transition-state theory on rev-vdW-DF2//r²SCAN+rVV10 run on amorphous Si₃N₄, surface groups: 4.3 NH₂/nm² + 4.3 NH/nm², reaction Ru(dmbd)(CO)3 → RuC9H10O3(NH2)* (in which the surface's Si-N bond parts, with what it took from the surface in brackets; Ru(dmbd)(CO)3 = tricarbonyl(2,3-dimethylbutadiene)ruthenium) at a full inhibitor layer of acetic acid (bound by AcOH + NH2* → C2H3O2* + NH3; 4.3 per nm²), 1.16 nm² surface unit cell, gas-phase pressure of 10 Pa (remark: not checked against measurements; its edge-sharing tetrahedra may be unusually reactive; one patch of a glass that a learned potential made; the slab has a lower form; with estimated vibrations) finished: k_B T² d ln k/dT for the reaction from the adsorbed state at 250 °C = 1.68 eV, decadic logarithm of the rate coefficient in s⁻¹ for reaction out of the adsorbed state at 250 °C = -5.1, log k_b (base 10, backward reaction, s⁻¹) at 250 °C = -1.3, lg of the reactive collision probability at the surface at 250 °C = -18.8
transition-state theory on optB88-vdW//r²SCAN+rVV10 run on clean (110) surface of tungsten, reaction [C2H5S]* + HfCl4 → Cl* + [C2H5S]HfCl3 at a full inhibitor layer of diethyl disulfide (bound by Et2S2 → 2 C2H5S*; 2.7 per nm²), 1.48 nm² surface unit cell, gas-phase pressure of 10 Pa (remark: not checked against measurements; from a constrained structure, not a true saddle; with estimated vibrations) finished: k_B T² d ln k/dT for the reaction from the adsorbed state at 250 °C = 0.77 eV, decadic logarithm of the rate coefficient in s⁻¹ for reaction out of the adsorbed state at 250 °C = 4.4, log k_b (base 10, backward reaction, s⁻¹) at 250 °C = 8.3, lg of the reactive collision probability at the surface at 250 °C = -7.6
transition-state theory on optB88-vdW//r²SCAN+rVV10 run on dehydrated surface of amorphous SiO₂ bearing strained, exposed Si centers and 1.4 free OH groups per square nanometer, reaction HfCl4 → HfCl3* + Cl* at a full inhibitor layer of aniline (bound by aniline → C6H6N* + H*; 1.4 per nm²), less one molecule per cell,, 1.45 nm² surface unit cell, gas-phase pressure of 10 Pa (remark: not checked against measurements; one patch of a glass that a learned potential made; the slab has a lower form; with estimated vibrations) finished: k_B T² d ln k/dT for the reaction from the adsorbed state at 250 °C = 0.65 eV, decadic logarithm of the rate coefficient in s⁻¹ for reaction out of the adsorbed state at 250 °C = 6.8, log k_b (base 10, backward reaction, s⁻¹) at 250 °C = -10.5, lg of the reactive collision probability at the surface at 250 °C = 0.0
transition-state theory on rev-vdW-DF2//r²SCAN+rVV10 run on clean (0001) surface of ruthenium, reaction Ru(EtCp)(dmpd) → C14H19Ru* + H* (by C-H scission; Ru(EtCp)(dmpd) = (2,4-dimethylpentadienyl)(ethylcyclopentadienyl)ruthenium) at a full inhibitor layer of butanethiol (bound by BuSH → C4H9S* + ½ H2; 5.7 per nm²), 1.57 nm² surface unit cell, gas-phase pressure of 10 Pa (remark: not checked against measurements; a surface atom is drawn up, over an unknown barrier; from a constrained structure, not a true saddle; with estimated vibrations) finished: k_B T² d ln k/dT for the reaction from the adsorbed state at 250 °C = 5.26 eV, decadic logarithm of the rate coefficient in s⁻¹ for reaction out of the adsorbed state at 250 °C = -36.6, lg of the reactive collision probability at the surface at 250 °C = -52.4
transition-state theory on r²SCAN+rVV10 run on bare amorphous Al2O3, reaction MoCl5 → MoCl4* + Cl* at a full inhibitor layer of (dimethylamino)trimethylsilane (bound by SiMe3(NMe2) → SiC4H12N* + CH3*; 0.9 per nm²), 1.11 nm² cell, gas at 10 Pa (remark: not checked against measurements; an unconfirmed saddle; one patch of a glass that a learned potential made; with estimated vibrations) finished: k_B T² d ln k/dT for the reaction from the adsorbed state at 400 °C = 0.47 eV, log10 A (s⁻¹), reaction from the adsorbed state, 400 °C = 13.2, decadic logarithm of the rate coefficient in s⁻¹ for reaction out of the adsorbed state at 400 °C = 9.7, log k_b (base 10, backward reaction, s⁻¹) at 400 °C = 8.0, log10 of the forward rate per site in s⁻¹ at 400 °C, ignoring the reverse reaction = 4.1
transition-state theory on rev-vdW-DF2//r²SCAN+rVV10 run on clean (111) surface of copper, reaction Hf(NMe2)4 → C8H23HfN4* + H* (by C-H scission; Hf(NMe2)4 = tetrakis(dimethylamido)hafnium) at a full inhibitor layer of hexafluoroacetylacetone (enol) (bound by Hhfac → C5HO2F6* + ½ H2; 2.7 per nm²), less one molecule per cell,, 1.48 nm² surface unit cell, gas-phase pressure of 10 Pa (remark: not checked against measurements; an unconfirmed saddle; the inhibitors move aside, over an unknown barrier; with estimated vibrations) finished: k_B T² d ln k/dT for the reaction from the adsorbed state at 250 °C = 0.49 eV, decadic logarithm of the rate coefficient in s⁻¹ for reaction out of the adsorbed state at 250 °C = 5.2, lg of the reactive collision probability at the surface at 250 °C = -6.7
transition-state theory on rev-vdW-DF2//r²SCAN+rVV10 run on clean (0001) surface of cobalt, reaction Ru(tmm)(CO)3 → C7H5O3Ru* + H* (by C-H scission; Ru(tmm)(CO)3 = tricarbonyl(trimethylenemethane)ruthenium) at a full inhibitor layer of (dimethylamino)trimethylsilane (bound by SiMe3(NMe2) → SiC5H14N* + ½ H2; 2.0 per nm²), less one molecule per cell,, 1.47 nm² surface unit cell, gas-phase pressure of 10 Pa (remark: not checked against measurements; an unconfirmed saddle; with estimated vibrations) finished: k_B T² d ln k/dT for the reaction from the adsorbed state at 250 °C = 0.56 eV, decadic logarithm of the rate coefficient in s⁻¹ for reaction out of the adsorbed state at 250 °C = 7.5, lg of the reactive collision probability at the surface at 250 °C = 0.0
transition-state theory on optB88-vdW//r²SCAN+rVV10 run on hydroxylated m-HfO₂(1̄11) (2.3 terminal OH/nm², 2.3 bridging OH/nm²), reaction O-H* + SiMe3(NMe2) → O-SiMe3* + HNMe2 (SiMe3(NMe2) = (dimethylamino)trimethylsilane), 1.31 nm² surface unit cell, gas-phase pressure of 10 Pa (remark: r2SCAN+rVV10 missed its lab check on sticking probabilities; the adsorbed and transition states count from slightly different forms of the surface; the reference surface relaxed to a lower form) finished: k_B T² d ln k/dT for the reaction from the adsorbed state at 250 °C = 0.80 eV, decadic logarithm of the rate coefficient in s⁻¹ for reaction out of the adsorbed state at 250 °C = 4.9
transition-state theory on optB88-vdW//r²SCAN+rVV10 run on TiN(111) with a full monolayer of O at the next-layer N lattice sites and 1/3 ML H bonded to O, reaction Ru(chd)(CO)3 → Ru(chd)(CO)2* + CO (Ru(chd)(CO)3 = tricarbonyl(1,3-cyclohexadiene)ruthenium), 0.93 nm² surface unit cell, gas-phase pressure of 10 Pa (remark: r2SCAN+rVV10 missed its lab check on sticking probabilities) finished: k_B T² d ln k/dT for the reaction from the adsorbed state at 250 °C = 1.55 eV, decadic logarithm of the rate coefficient in s⁻¹ for reaction out of the adsorbed state at 250 °C = -0.3, log k_b (base 10, backward reaction, s⁻¹) at 250 °C = 8.2, lg of the reactive collision probability at the surface at 250 °C = -10.3